Q: What does RPBE//r²SCAN+rVV10 give for the removal of one surface atom as AlCl3(g) on initially unpassivated RuAl(110) with chlorine adsorbed to an areal density of 12.0 atoms/nm² (1.00 nm² cell) (remark: not checked against measurements; a rebuilt layer, which a real surface needn't reach; an upper bound; r2SCAN+rVV10's magnetism here may be an artefact)?
A: The E_removal (easiest site found, any ligands from the surface) is -0.56 eV.

Q: What does harmonic transition-state theory on optB88-vdW//rev-vdW-DF2 give for the reaction Ru(PhEt)(chd)* → Ru(chd)* + PhEt* on Ru(10-15) precovered with 5.9 NH per nm² (1.69 nm² cell, PhEt: ethylbenzene, chd: 1,3-cyclohexadiene) (remark: the same calculation in rev-vdW-DF2 missed its lab check on clean surfaces' barriers; the layer rearranges into a higher form than its reference, and a lower one may exist; the search may have missed a lower arrangement of the layer; may be too fast, as any rise to the separated fragments isn't counted)?
A: The common logarithm of the reaction probability per surface collision from the gas phase at 300 °C, layer blocking not included is 0.0.

Q: What does DD-PBE0 on HSE06 geometries give for S_N–V_Ga in wurtzite GaN (P6₃mc) (charge +1, spin 3/2, about C3v symmetry, nucleus: Ga with 4 N at 1.93 to 1.94 Å, 1.93 Å from the atom with the most spin, mean of 6 alike) (remark: the ground state is unsure)?
A: The e²qQ/h for ⁶⁹Ga is 9.26 MHz and the spin density integrated over the atom's Voronoi cell is -0.005 electrons.

Task: estimate the r²SCAN+rVV10 result for an N atom (bonded to 2 C and Hf, and to Mo of the surface) of intact adsorbed HfCp(NMe2)3 on clean Mo(110) (coverage 0.89 per nm²) (remark: partly dissociated, with a bond stretched by over 18%).
Answer: d_N-C 1.47 angstrom, d_N-Hf 2.24 angstrom, interatomic distance of the N-Mo bond (adsorbate to substrate) 2.23 angstrom and height above the topmost non-hydrogen atom of the adsorbate-free surface 2.4 angstrom